Within r²SCAN on r²SCAN+rVV10 geometries, HfS$_{2}$ in space group P-3m1 doped to 3.1×10²⁰ cm⁻³ with V on the Hf sublattice (2.08% of sites) (bulk layered crystal, periodic array of neutral dopants, at the undoped r2SCAN+rVV10 lattice, no spin-orbit coupling) (remark: not checked against measurements) is found to have a calculated mean energy of the majority-spin V d level in the gap relative to the VBM of 0.57 eV, a calculated onset of the majority-spin V d-derived gap states above the VBM of 0.54 eV, a calculated highest energy of the majority-spin V d-like gap state above the top of the valence band of 0.59 eV, an occupation of the majority-spin V d level in the band gap of 0.0 % and a localization on V of the majority-spin V d level in the gap of 78 %.